1. InGaZnO4 quenched into the amorphous state at 3 K ps⁻¹, O atom (neighbours Zn at 1.95 Å (which has 3 O), Zn at 1.95 Å (4 O), Zn at 2.09 Å (5 O), In at 2.10 Å (5 O); 2.7 Å from the defect) at an O vacancy holding two H (charge 0; as two H on metals; the missing O was bonded to 1 In, 1 Ga and 1 Zn; nearest metals Zn at 2.1 Å, In at 2.1 Å, Zn at 2.7 Å, Ga at 3.0 Å and Ga at 3.1 Å): LAK ΔSCF on r2SCAN geometries (remark: not checked against measurements; a learned potential made the glass) oxygen 1s core-level binding energy minus its mean value in the film without defects -0.62 eV